- Zr2HgAl [P4/mmm, no. 123]: DFT-PBEsol density of states within about 0.2 eV of the Fermi level 0.720 states/eV per atom, mean Fermi velocity 3.982 10⁵ m/s